PET-OMat-S (machine-learned potential) gives Hf2Ir2Co2SnAl [P-4m2] a G_Hill of 77.83 GPa, a VRH-averaged elastic modulus E of 204.0 GPa, a c11 of 292.4 GPa, a c12 of 102.4 GPa, a c13 of 141.5 GPa and a c33 of 259.5 GPa. PBEsol gives Mg3ZnSe3Te [Pmm2] a G_Hill of 16.53 GPa, a VRH-averaged elastic modulus E of 44.51 GPa, a Poisson's ratio (Voigt–Reuss–Hill average) of 0.346, a longitudinal wave speed cL in a polycrystal of 4.240 km/s and a polycrystalline shear wave velocity of 2.058 km/s. EAM (force field) gives TaPd7 [I4/mmm] a G_Hill of 30.39 GPa, a VRH-averaged elastic modulus E of 86.22 GPa, a c11 of 180.0 GPa, a c12 of 168.8 GPa, a c13 of 174.1 GPa and a c33 of 207.2 GPa. PET-OMat-S (machine-learned potential) gives MgHgS2 [Cm] a G_Hill of 17.70 GPa, a VRH-averaged elastic modulus E of 47.69 GPa, a Poisson's ratio (Voigt–Reuss–Hill average) of 0.347, a longitudinal wave speed cL in a polycrystal of 3.961 km/s, a polycrystalline shear wave velocity of 1.917 km/s and a Debye temperature ΘD from the average sound velocity of 219.6 K. PET-OMAD-S (machine-learned potential) gives CdHg3S2TeSe [Imm2] (ordered Imm2 structure with 100% unlike-atom pairs) a G_Hill of 13.83 GPa, a VRH-averaged elastic modulus E of 38.05 GPa, a highest zone-center phonon frequency of the computed cell of 252.3 1/cm, a ΔE vs. Amm2 order of -8.254 meV per atom, a Poisson's ratio (Voigt–Reuss–Hill average) of 0.376 and a longitudinal wave speed cL in a polycrystal of 3.096 km/s. PET-OMat-S (machine-learned potential) gives Sc2Pd2Ge3 [Cmcm] a G_Hill of 41.18 GPa, a VRH-averaged elastic modulus E of 109.5 GPa, a Poisson's ratio (Voigt–Reuss–Hill average) of 0.329, a longitudinal wave speed cL in a polycrystal of 4.849 km/s, a polycrystalline shear wave velocity of 2.447 km/s and a Debye temperature ΘD from the average sound velocity of 311.9 K. PET-OMat-S (machine-learned potential) gives Ag2CuSnTe4 [Aem2] a G_Hill of 10.37 GPa, a VRH-averaged elastic modulus E of 28.72 GPa, a highest zone-center phonon frequency of the computed cell of 168.0 1/cm, a ΔE vs. I-42m order of -5.089 meV per atom, a Poisson's ratio (Voigt–Reuss–Hill average) of 0.385 and a longitudinal wave speed cL in a polycrystal of 3.048 km/s. optB88-vdW gives oxygen (O) [Cmcm] (starting from the Cmcm structure) a G_Hill of 7.73 GPa, a VRH-averaged elastic modulus E of 20.57 GPa and a Poisson's ratio (Voigt–Reuss–Hill average) of 0.331. PET-OMat-S (machine-learned potential) predicts that Sc4As2SbSe [P2/m] has a G_Hill of 46.48 GPa, a VRH-averaged elastic modulus E of 116.2 GPa, a Poisson's ratio (Voigt–Reuss–Hill average) of 0.250, a longitudinal wave speed cL in a polycrystal of 5.261 km/s, a polycrystalline shear wave velocity of 3.039 km/s and a Debye temperature ΘD from the average sound velocity of 359.1 K. SevenNet-0 (machine-learned potential) predicts that SrFeHgGa2 [P4/mmm] (remark: not the ground state) has a G_Hill of 18.40 GPa, a VRH-averaged elastic modulus E of 49.82 GPa, a c11 of 122.3 GPa, a c12 of 35.64 GPa, a c13 of 19.20 GPa and a c33 of 120.0 GPa. PBEsol predicts that Ag2LiSbTe4 [I-42m] has a G_Hill of 8.20 GPa, a VRH-averaged elastic modulus E of 22.67 GPa, a c11 of 37.62 GPa, a c12 of 27.85 GPa, a c13 of 29.76 GPa and a c33 of 42.54 GPa. PET-OMAD-S (machine-learned potential) predicts that Zr2N2Te [P-3m1] has a G_Hill of 70.67 GPa, a VRH-averaged elastic modulus E of 180.6 GPa, a total energy with respect to the P63/mmc structure of 11.27 meV per atom, a Poisson's ratio (Voigt–Reuss–Hill average) of 0.278, a longitudinal wave speed cL in a polycrystal of 5.793 km/s and a polycrystalline shear wave velocity of 3.213 km/s.